Task: estimate the r2SCAN result for tetragonal CdPbS₂ (space group P4̄m2, tetragonal).
Answer: atomic volume 30 Å^3/atom

Q: What does LDA give for tetragonal K₂SiBrI₅ (space group I4mm, tetragonal)?
A: The atomic volume is 34 Å^3/atom.